{"formula": "dication [InI(H2O)5]²⁺ in water", "case": "octahedral coordination, spin singlet", "xc": "B3LYP-D4/C-PCM with 12 explicit outer waters", "average In–I bond length [angstrom]": 2.783, "average In–O_w bond distance [angstrom]": 2.235, "hydrogen-bond number N_HB (donor: solute, acceptor: outer waters)": 10, "n_HB accepted from outer-shell waters": 2}
{"formula": "isolated Al⁰–Xe⁰ atom pair", "case": "pair energy minus the sum of the isolated-atom energies, lowest state found", "xc": "scalar-relativistic ωB97M-V", "remark": "not checked against measurements", "V(r = 2 Å) [eV]": 4.908, "V(r = 2.2 Å) [eV]": 2.591, "V(r = 2.4 Å) [eV]": 1.374, "V(r = 2.6 Å) [eV]": 0.713, "V(r = 2.8 Å) [eV]": 0.348, "V(r = 3 Å) [eV]": 0.147}
{"formula": "purple plague (Al2Au)", "case": "single-crystalline, specularity parameter p = 0, average over crystal orientations", "xc": "r2SCAN + a Boltzmann size-effect model", "remark": "not checked against measurements; its bulk resistivity comes from a calculation that missed its lab check", "resistivity at 295 K for a film thickness of 5 nm [micro-ohm cm]": 15.3, "resistivity at 295 K for a film thickness of 10 nm [micro-ohm cm]": 10.9, "resistivity at 295 K for a film thickness of 20 nm [micro-ohm cm]": 8.40, "resistivity at 295 K for a film thickness of 50 nm [micro-ohm cm]": 6.85}
{"formula": "amorphous In-Ga-Zn oxide (In:Ga:Zn = 2:1:1)", "case": "In atom (neighbours O at 2.07, 2.08, 2.11, 2.16 and 2.24 Å; nearest metal Zn at 3.12 Å; 3.38 Å from the defect) at interstitial H (charge 0; as H on metal; nearest metals In at 1.9 Å, Ga at 2.5 Å, In at 3.0 Å, Zn at 3.2 Å and In at 3.3 Å)", "xc": "r²SCAN", "remark": "a learned potential made the glass; the structure isn't a minimum in HSE06; this method's Ga and In couplings were 30 to 70% too small in two measured radicals; the isotropic part lacks core polarization; this form is never the stable one in HSE06", "¹¹⁵In hyperfine tensor average (A_xx + A_yy + A_zz)/3 [MHz]": -48.6, "¹¹⁵In hyperfine coupling tensor principal component (smallest in magnitude) [MHz]": -48.2, "second-strongest principal hyperfine coupling to the indium-115 nucleus [MHz]": -48.5, "principal ¹¹⁵In hyperfine coupling constant of greatest magnitude [MHz]": -49.1}
{"formula": "reaction Ru(acac)2(CO)2* → Ru(CH3C(O)CHC(CH2)O)(acac)(CO)2* + H* on Ru(0001) precovered with 1.3 acac per nm²", "case": "1.59 nm² cell, acac: acetylacetonate", "xc": "harmonic transition-state theory on rev-vdW-DF2", "remark": "this method missed its lab check on clean surfaces' barriers; the barrier may be too high, as the path starts above the reactants' lowest state; any barrier to entering the layer is left out; may be too fast, as any rise to the separated fragments isn't counted", "log10 of the reactive sticking coefficient at 300 °C, neglecting site blocking by the layer": 0.0}
{"formula": "amorphous SiOCN with 11% H (modelled as Si40O40N18C10H14)", "case": "reaction Si-O + H2 → Si-H + H-O of one molecule with one Si-O bond, at one 1.67 Å bond picked for a low transition state, with the attacked Si bonded to 3 O and 1 C, and the leaving O to 2 Si at an angle of 158° to the bond, with the molecule beside it, before it reacts", "xc": "r2SCAN+rVV10", "remark": "the glass is a bond-switching model", "distance between the attacked Si and the leaving O [angstrom]": 1.67, "Si–H distance (attacked atom to the molecule's attacking atom) [angstrom]": 6.18, "H(attacking)–H(transferred) distance [angstrom]": 0.75, "leaving O–transferred H separation [angstrom]": 6.09}
{"formula": "regular Si-N bond near the interface of Si3N4 on Si(001)", "case": "0.5 Å into the Si from interface 1, total charge 0, reaction: Si-N + H2O → Si-OH + H-N", "xc": "RPBE", "remark": "one path at one site in one model; not checked against measurements", "reverse reaction barrier [eV]": 0.51}
{"formula": "bare W(110)", "case": "surface W atom (bonded to 10 W, and to Mo and Cl of the adsorbate; 0.1 Å above the adsorbate-free surface's top heavy atom; one of 4 alike) beside the adsorbed product of the step MoCl4* → MoCl3* + Cl* (earlier: MoCl5 dissociates at its bond to Cl), coverage 0.88 per nm²", "xc": "r2SCAN on r2SCAN+rVV10 geometries", "remark": "the product may have lower forms", "ground-state q_Bader(W) [e]": 0.15, "q_Bader(W) with the core hole (hole charge included) [e]": -0.44, "CLS_max − CLS_min for W 4f7/2 over like atoms (initial state) [eV]": 0.13}